RPBE predicts that a Si dangling bond (backed by three C) near the interface of Al2O3 on 4H-SiC(0001) (0.8 Å into the 4H-SiC from interface 1, the Si face, (0001), of 4H-SiC against Al2O3, total charge 0, reaction: Si• + NH3 → Si-NH2 + H) (remark: one path at one site in one model; an end point may not be fully relaxed; not checked against measurements) has a final-state energy on the reaction path, measured from the unreacted neutral dangling bond and isolated NH3 of 0.64 eV. RPBE predicts that a threefold-coordinated Si atom (O_3≡Si•) near the interface of SiO2 on Si(001) (model 2) (2.6 Å into the amorphous SiO2 from interface 1, total charge 0, reaction: Si• + NH3 → Si-NH2 + H) (remark: one path at one site in one model; the bonds that change differ from those named; the released atom ends up bonded, not free; only one step of a longer route, starting from an intermediate; not checked against measurements) has a final-state energy on the reaction path, measured from the unreacted neutral dangling bond and isolated NH3 of -0.14 eV. HISS gives trivalent Si center back-bonded to two Si atoms and one O atom near the Si(001)/HfO2 interface (0.4 Å into the Si from interface 1, the upper (001) face of Si against HfO2, total charge 0, reaction: Si• + NH3 → Si-NH2 + H) (remark: one path at one site in one model; the bonds that change differ from those named; the released atom ends up bonded, not free; the products have a lower arrangement; not checked against measurements) a final-state energy on the reaction path, measured from the unreacted neutral dangling bond and isolated NH3 of 0.41 eV. RPBE gives a threefold-coordinated Ge with two Si and one Ge neighbours and an unpaired dangling bond, near SiO2 on relaxed Si0.25Ge0.75(001) (1.4 Å into the Si0.25Ge0.75 from interface 1, total charge 0, reaction: Ge• + NH3 → Ge-NH2 + H) (remark: one path at one site in one model; the released atom ends up bonded, not free; an end point may not be fully relaxed; the products have a lower arrangement; not checked against measurements) a final-state energy on the reaction path, measured from the unreacted neutral dangling bond and isolated NH3 of 1.84 eV.